| Formula | Space group | System | Theory | Remark | Result |
|---|---|---|---|---|---|
| cubic PdPtTi6 | Pm-3, no. 200 | - | hybrid DFT (HSE06) | without LO-TO splitting | highest zone-center phonon frequency 297 cm⁻¹ |
| rhombohedral Mo2N3Zr | R32, no. 155 | - | DFT (r2SCAN) | - | formation energy -0.82 eV per atom |
| monoclinic LaNi | C2/m, no. 12 | - | PBEsol+DMFT | - | largest lasting moment of a d shell in the paramagnet 0.088 μB; largest instantaneous moment of a d shell 1.011 μB; mass enhancement of the quasiparticles 1.154 |
| cubic GeRe | P213, no. 198 | - | DFT (r2SCAN) | - | density of states within about 0.2 eV of the Fermi level 0.680 states/eV per atom |
| hexagonal As2LiTi6 | P-62m, no. 189 | - | mBEEF | - | volume 15.6 Å³ per atom |
| orthorhombic AlOPZn | Pca21, no. 29 | - | DFT-PBEsol | - | hole mass (harmonic mean over directions) 0.794 m_e; shear modulus (Hill average) 39.10 GPa; Young's modulus (Hill average) 103.3 GPa; highest zone-centre vibration of the computed cell 622.0 cm⁻¹; Poisson's ratio (Hill average) 0.321; longitudinal speed of sound in a polycrystal 6.279 km/s |
| tetragonal AsGa | P42/mnm, no. 136 | (001) plane strained biaxially by +1.2% | DFT-PBEsol | - | energy relative to the unstrained cell 2.617 meV/atom; mean in-plane stress, positive in tension 1.437 GPa |
| orthorhombic IrV | - | ε = +2.4% along [010], all other strain components zero | SG4 | - | lowest optical phonon at the zone centre (negative if imaginary) 117.5 cm⁻¹ |
| TaNbO2Br4I2 | Cm | +1.6% uniaxial strain along [001] | SevenNet-0+D3(BJ) (machine-learned potential) | - | energy relative to the unstrained cell 0.135 meV/atom; uniaxial stress, positive in tension 0.100 GPa |
| tetragonal SiTiZn2 | P4/mmm, no. 123 | - | hybrid DFT (HSE06) | - | bulk modulus 124 GPa |
| tetragonal ordered Al2Sn0.5Si0.5Te | I-4, no. 82 | in the Al4SnSiSe2 lattice | DFT (r2SCAN) | - | mean distance to the nearest neighbour 2.449 Å; mean distance from the Te site to its 4 nearest neighbours 2.639 Å |
| GaAl4P5 | I-4 | +0.8% biaxial strain in the (001) plane | DD-RSH-CAM | - | computed smallest direct gap 2.931 eV |
| tetragonal AgGa5Zr | P4/mmm, no. 123 | - | DFT-PBEsol | - | volume 17.9 Å³ per atom |
| chalcopyrite N2SiZn | - | - | hybrid DFT (HSE06) | - | volume 10.2 Å³ per atom |
| monoclinic HI2Rb | C2/c, no. 15 | - | TASK | - | mean electron effective mass 1.14 electron masses |
| rhombohedral NiPt | R-3m, no. 166 | (11-20) plane strained biaxially by -0.5% | DFT-PBEsol | - | lowest optical phonon at the zone centre (negative if imaginary) 136.5 cm⁻¹ |